Within r2SCAN molecular dynamics, one impact of a neutral 25 eV Ar atom on initially bare TiN(100), after adding 8.4 O per nm² (incident along the normal, on a line that passes 1.91 Å from O 0.2 Å above the top and 0.89 Å from N 2.0 Å below the top, slab at 0 K, depths below the host's highest atom, negative above it) (remark: one trajectory, not a mean) is found to have a depth of the impinging particle after 1.2 fs of simulation time of -2.96 Å, a depth of the impinging particle after 7.1 fs of simulation time of -2.31 Å, a depth of the impinging particle after 13 fs of simulation time of -1.66 Å, a depth of the impinging particle after 19 fs of simulation time of -1.02 Å, a depth of the impinging particle after 25 fs of simulation time of -0.38 Å and a depth of the impinging particle after 31.2 fs of simulation time of 0.24 Å.
One impact of a neutral 50 eV Kr atom on Si(100)-(2×1), with one Cl on each dimer atom (incident along the normal, on a line that passes 1.91 Å from Si 1.2 Å below the top and 0.14 Å from Si 2.5 Å below the top, slab at 0 K, depths below the host's highest atom, negative above it) was studied in r2SCAN molecular dynamics (remark: the slab is thin for this impact; one trajectory, not a mean), where its depth of the impinging particle after 38 fs of simulation time equals -0.81 Å, its depth of the impinging particle after 44.3 fs of simulation time equals -0.16 Å, its depth of the impinging particle after 58.2 fs of simulation time equals 1.12 Å, its depth of the impinging particle after 117 fs of simulation time equals 3.63 Å, its depth of the impinging particle after 316.2 fs of simulation time equals 3.57 Å and its depth of the impinging particle after 583.2 fs of simulation time equals 0.11 Å.
One impact of a neutral 25 eV Xe atom on amorphous SiO2 bearing F, in a rearranged configuration (incident along the surface normal, aim point 0.1 Å from the topmost Si, trajectory 0.89 Å from F (0.8 Å above the top) and 0.10 Å from Si (0.4 Å below the top), T = 0 K, depth measured down from the topmost host atom (negative above)) was studied in r2SCAN molecular dynamics (remark: one trajectory, not a mean; a learned potential made the glass), where its depth of the impinging particle after 1.3 fs of simulation time equals -4.37 Å, its depth of the impinging particle after 11.6 fs of simulation time equals -3.74 Å, its depth of the impinging particle after 22.4 fs of simulation time equals -3.09 Å, its depth of the impinging particle after 33.6 fs of simulation time equals -2.45 Å, its depth of the impinging particle after 46.3 fs of simulation time equals -1.81 Å and its depth of the impinging particle after 62.8 fs of simulation time equals -1.16 Å.